Calculated properties

Ti₅Ir₄ (P3̄m1, #164); r2SCAN; incompressibility: 195 GPa